Computed values

Calculations on (001)-oriented polar orthorhombic HfO<sub>2</sub> (space group Pca2_1) between short-circuited tantalum-terminated TaN(111) electrodes (8 cation planes across the film, misfit taken up by straining the rock-salt TaN, abrupt single-domain approximation, P measured from cubic fluorite, planes indexed from the interface at the tail of P) with r²SCAN+rVV10 (remark: not checked against measurements; an electrode reconstructed) yield a g(E<sub>F</sub>) for cation layer 1 of 0.19 per eV per cation, a g(E<sub>F</sub>) for cation layer 2 of 0.0094 per eV per cation, a g(E<sub>F</sub>) for cation layer 3 of 0.00056 per eV per cation, a g(E<sub>F</sub>) for cation layer 4 of 7e-05 per eV per cation, a g(E<sub>F</sub>) for cation layer 5 of 7.7e-05 per eV per cation and a g(E<sub>F</sub>) for cation layer 6 of 0.0010 per eV per cation.
Calculations on a VN(001)/P4mm-PbTiO<sub>3</sub>(001)/VN(001) capacitor under short-circuit boundary conditions (17 cation planes thick, ending in PbO, rock-salt VN strained to fit the film, abrupt single-domain model, planes counted from the interface that the polarization points away from) with r²SCAN+rVV10 (remark: not checked against measurements; the electrode is strained by up to 5.3%) yield a g(E<sub>F</sub>) for cation layer 1 of 0.083 per eV per cation, a g(E<sub>F</sub>) for cation layer 2 of 0.25 per eV per cation, a g(E<sub>F</sub>) for cation layer 3 of 0.0072 per eV per cation, a g(E<sub>F</sub>) for cation layer 4 of 0.27 per eV per cation, a g(E<sub>F</sub>) for cation layer 5 of 0.0023 per eV per cation and a g(E<sub>F</sub>) for cation layer 6 of 0.18 per eV per cation.
Calculations on a shorted capacitor of tetragonal (P4mm) BaTiO3 (001) between SrO-ended SrRuO3(001) electrodes (9 cation planes thick, ending in TiO2, cubic perovskite SrRuO3 strained to fit the film, abrupt single-domain model, polarity named as it started, planes counted from the interface that the polarization points away from) with r²SCAN+rVV10 (remark: not checked against measurements; the film lost most of its polarization as it relaxed) yield a g(E<sub>F</sub>) for cation layer 1 of 0.052 per eV per cation, a g(E<sub>F</sub>) for cation layer 2 of 0.0014 per eV per cation, a g(E<sub>F</sub>) for cation layer 3 of 0.0032 per eV per cation, a g(E<sub>F</sub>) for cation layer 4 of 4.1e-05 per eV per cation, a g(E<sub>F</sub>) for cation layer 5 of 0.00080 per eV per cation and a g(E<sub>F</sub>) for cation layer 6 of 3.9e-05 per eV per cation.
Calculations on a short-circuited capacitor of tetragonal P4mm BaTiO<sub>3</sub>(001) with Ru-terminated RuAl(001) electrodes (ferroelectric thickness 17 cation layers, TiO<sub>2</sub> terminal planes, CsCl-structure RuAl contacts strained to match the film, ideally abrupt interfaces, one domain, first layer next to the electrode that P points away from) with r²SCAN+rVV10 (remark: not checked against measurements; the electrode is strained by up to 5.9%) yield a g(E<sub>F</sub>) for cation layer 1 of 0.22 per eV per cation, a g(E<sub>F</sub>) for cation layer 2 of 0.010 per eV per cation, a g(E<sub>F</sub>) for cation layer 3 of 0.010 per eV per cation, a g(E<sub>F</sub>) for cation layer 4 of 0.00019 per eV per cation, a g(E<sub>F</sub>) for cation layer 5 of 0.00073 per eV per cation and a g(E<sub>F</sub>) for cation layer 6 of 1e-05 per eV per cation.
Calculations on (001)-oriented polar orthorhombic Hf<sub>0.5</sub>Zr<sub>0.5</sub>O<sub>2</sub> (space group Pca2_1) between short-circuited tantalum-terminated TaN(111) electrodes (8 cation planes thick, ordered alloy, rock-salt TaN strained to fit the film, abrupt single-domain model, polarization counted from cubic fluorite, planes counted from the interface that the polarization points away from) with r²SCAN+rVV10 (remark: not checked against measurements; an electrode reconstructed) yield a g(E<sub>F</sub>) for cation layer 1 of 0.24 per eV per cation, a g(E<sub>F</sub>) for cation layer 2 of 0.012 per eV per cation, a g(E<sub>F</sub>) for cation layer 3 of 0.0011 per eV per cation, a g(E<sub>F</sub>) for cation layer 4 of 0.00011 per eV per cation, a g(E<sub>F</sub>) for cation layer 5 of 5.8e-05 per eV per cation and a g(E<sub>F</sub>) for cation layer 6 of 0.00072 per eV per cation.
With r²SCAN+rVV10, we obtain for (100)-oriented t-HfO<sub>2</sub> (P42/nmc) between two tungsten (110) electrodes shorted together (8 cation planes thick, clamped to the polar phase's lattice, pseudocubic indices, fourfold axis in the plane along the polar phase's long axis, bcc W strained to fit the film, abrupt single-domain model, planes counted from an interface, mean of both sides) (remark: not checked against measurements) a g(E<sub>F</sub>) for cation layer 1 of 0.175 per eV per cation, a g(E<sub>F</sub>) for cation layer 2 of 0.013 per eV per cation, a g(E<sub>F</sub>) for cation layer 3 of 0.000795 per eV per cation and a g(E<sub>F</sub>) for cation layer 4 of 6.55e-05 per eV per cation.
With r²SCAN+rVV10, we obtain for a short-circuited W(110)/Hf<sub>0.5</sub>Zr<sub>0.5</sub>O<sub>2</sub>(001)/W(110) capacitor with a polar Pca2_1 film (8 cation planes thick, ordered alloy, bcc W strained to fit the film, abrupt single-domain model, polarization counted from cubic fluorite, with 1/2 F added for each outermost cation at its top interface, polarized toward the top interface, planes counted from the interface that the polarization points away from) (remark: not checked against measurements) a g(E<sub>F</sub>) for cation layer 1 of 0.10 per eV per cation, a g(E<sub>F</sub>) for cation layer 2 of 0.0051 per eV per cation, a g(E<sub>F</sub>) for cation layer 3 of 0.00027 per eV per cation, a g(E<sub>F</sub>) for cation layer 4 of 2.1e-05 per eV per cation, a g(E<sub>F</sub>) for cation layer 5 of 3e-05 per eV per cation and a g(E<sub>F</sub>) for cation layer 6 of 0.00033 per eV per cation.
With r²SCAN+rVV10, we obtain for (0001)-oriented wurtzite AlN between shorted (110)-oriented silver electrodes (8-cation-layer monodomain film, abrupt interfaces, face-centered cubic silver strained to match, polarization pointing from the first layer to the last) (remark: not checked against measurements; the electrode is strained by up to 7.0%; an electrode reconstructed) a g(E<sub>F</sub>) for cation layer 1 of 0.0023 per eV per cation, a g(E<sub>F</sub>) for cation layer 2 of 0.00098 per eV per cation, a g(E<sub>F</sub>) for cation layer 3 of 9.5e-05 per eV per cation, a g(E<sub>F</sub>) for cation layer 4 of 1.6e-05 per eV per cation, a g(E<sub>F</sub>) for cation layer 5 of 5.4e-05 per eV per cation and a g(E<sub>F</sub>) for cation layer 6 of 0.00024 per eV per cation.
With r²SCAN+rVV10, we obtain for a short-circuited SrRuO<sub>3</sub>/PbTiO<sub>3</sub>/SrRuO<sub>3</sub> (001) capacitor with a tetragonal P4mm film and RuO<sub>2</sub>-terminated electrodes (17 cation planes thick, ending in PbO, cubic perovskite SrRuO3 strained to fit the film, abrupt single-domain model, with Ba in place of all the outermost cations at its top interface, polarized toward the top interface, planes counted from the interface that the polarization points away from) (remark: not checked against measurements) a g(E<sub>F</sub>) for cation layer 1 of 0.034 per eV per cation, a g(E<sub>F</sub>) for cation layer 2 of 0.012 per eV per cation, a g(E<sub>F</sub>) for cation layer 3 of 0.0016 per eV per cation, a g(E<sub>F</sub>) for cation layer 4 of 0.00047 per eV per cation, a g(E<sub>F</sub>) for cation layer 5 of 3.9e-05 per eV per cation and a g(E<sub>F</sub>) for cation layer 6 of 2e-05 per eV per cation.
With r²SCAN+rVV10, we obtain for a shorted capacitor of tetragonal (P4mm) KNbO3 (001) between Co-ended CoAl(001) electrodes (17 cation planes thick, ending in NbO2, CsCl-type CoAl strained to fit the film, abrupt single-domain model, planes counted from the interface that the polarization points away from) (remark: not checked against measurements) a g(E<sub>F</sub>) for cation layer 1 of 0.14 per eV per cation, a g(E<sub>F</sub>) for cation layer 2 of 0.0038 per eV per cation, a g(E<sub>F</sub>) for cation layer 3 of 0.013 per eV per cation, a g(E<sub>F</sub>) for cation layer 4 of 0.00024 per eV per cation, a g(E<sub>F</sub>) for cation layer 5 of 0.0014 per eV per cation and a g(E<sub>F</sub>) for cation layer 6 of 1.9e-05 per eV per cation.
With r²SCAN+rVV10, we obtain for a shorted capacitor of tetragonal (P4mm) BaTiO3 (001) between SrO-ended SrVO3(001) electrodes (17 cation planes thick, ending in TiO2, cubic perovskite SrVO3 strained to fit the film, abrupt single-domain model, planes counted from the interface that the polarization points away from) (remark: not checked against measurements) a g(E<sub>F</sub>) for cation layer 1 of 0.070 per eV per cation, a g(E<sub>F</sub>) for cation layer 2 of 0.00089 per eV per cation, a g(E<sub>F</sub>) for cation layer 3 of 0.0077 per eV per cation, a g(E<sub>F</sub>) for cation layer 4 of 8.9e-05 per eV per cation, a g(E<sub>F</sub>) for cation layer 5 of 0.00096 per eV per cation and a g(E<sub>F</sub>) for cation layer 6 of 1.5e-05 per eV per cation.
With r²SCAN+rVV10, we obtain for a shorted capacitor of wurtzite Al0.67Sc0.33N (0001) between TiN(001) electrodes (8 cation planes thick, ordered alloy with zigzag chains of the rarer cation, rock-salt TiN strained to fit the film, abrupt single-domain model, planes counted from the interface that the polarization points away from) (remark: not checked against measurements; the electrode is strained by up to 5.6%) a g(E<sub>F</sub>) for cation layer 1 of 0.0074 per eV per cation, a g(E<sub>F</sub>) for cation layer 2 of 0.00056 per eV per cation, a g(E<sub>F</sub>) for cation layer 3 of 8.2e-05 per eV per cation, a g(E<sub>F</sub>) for cation layer 4 of 7.3e-05 per eV per cation, a g(E<sub>F</sub>) for cation layer 5 of 0.00039 per eV per cation and a g(E<sub>F</sub>) for cation layer 6 of 0.0021 per eV per cation.